{"compound": "Ag1 Au5 Sb4 Sn4", "space_group": "P-1, No. 2", "method": "DFT-PBEsol", "remark": "doubtful: a label or description may not fit the structure that was computed", "E_mix (ref. Au3Sn2Sb2 and Ag3Sn2Sb2, both C2/m) [meV per atom]": -5.915}